Calculated properties

r²SCAN predicts that a neutral vacant O site (VO) in GaCd2NaO4 (No. 121) (40-atom simulation cell) has a largest displacement magnitude among host-lattice atoms of 0.357 Å. GGA-PBEsol predicts that a neutral O interstitial in Ba4SrB3N6 (Im-3m) (28-atom cell) has a largest displacement magnitude among host-lattice atoms of 2.296 Å. r²SCAN predicts that a neutral H interstitial (H_i) in Sn2RuZr6 (No. 189) (27-atom simulation cell) has a largest displacement magnitude among host-lattice atoms of 0.045 Å. r²SCAN gives a neutral vacant O site (Va_O) in scheelite scandium orthovanadate (24-atom simulation cell) a largest displacement magnitude among host-lattice atoms of 0.606 Å. r²SCAN gives a neutral O interstitial (O_i) in CuRhTi (No. 107) (27-atom simulation cell) a largest displacement magnitude among host-lattice atoms of 0.322 Å. r²SCAN predicts that a neutral vacant N site (VN) (next to 1 Ga) in Ga2In2N3As (No. 160) (32-atom simulation cell) has a largest displacement magnitude among host-lattice atoms of 0.434 Å. r²SCAN gives a neutral vacant S site (VS) (site 3 of 3) in AlCrLa3S7 (No. 173) (24-atom simulation cell) a largest displacement magnitude among host-lattice atoms of 0.350 Å. r²SCAN gives a neutral Ca interstitial in Ca2Au3InGa4 (P-4m2) (30-atom cell) a largest displacement magnitude among host-lattice atoms of 2.305 Å. GGA-PBEsol gives a neutral O interstitial (O_i) in ZnNi6Mn (No. 187) (24-atom simulation cell) a largest displacement magnitude among host-lattice atoms of 0.133 Å. GGA-PBEsol gives a neutral O interstitial in UWB4 (Cmmm) (24-atom cell) a largest displacement magnitude among host-lattice atoms of 0.361 Å. r²SCAN gives a neutral Ba interstitial in BaGeOsO6 (P312) (27-atom cell) a largest displacement magnitude among host-lattice atoms of 0.437 Å. r²SCAN gives a neutral native C interstitial (C_i) in Hf4C3O (No. 65) (32-atom simulation cell) a largest displacement magnitude among host-lattice atoms of 1.292 Å.